| formula | symmetry | case | functional | result |
|---|---|---|---|---|
| HfMoN | P3m1 | Va_Mo (q = 0), supercell of 27 atoms | r2SCAN | mean outward relaxation of the nearest neighbours around the defect 0.133 angstrom; maximum host-atom displacement Δr_max 0.136 angstrom |
| K2NiCl5 | I4mm | - | r2SCAN | B0 16 GPa |